Compound; Symmetry; System; Method; Result
MnNi2O3; P-3m1; -; CHGNet 0.3.0 (machine-learned potential); "single-crystal elastic constant C44 51.83 GPa; ν_VRH 0.293; vL (polycrystal) 5.190 km s⁻¹; aggregate shear-wave velocity VS 2.807 km s⁻¹; ΘD (elastic) 431.9 K"
GeSi5; Imm2; ε = +3% along [001], all other strain components zero; GFN1-xTB (tight binding); softest optical mode frequency at q = 0 (negative if unstable) 103.8 cm^-1